First-principles data

* orthorhombic Ga4InP4Sb in Imm2, +1% (001) biaxial strain: r²SCAN average volume per atom 23.0 Å³ per atom
* orthorhombic B2FeW in Pnma, under uniaxial strain of +1% in the [001] direction: PET-OMat-S (machine-learned potential) average volume per atom 9.3 Å³ per atom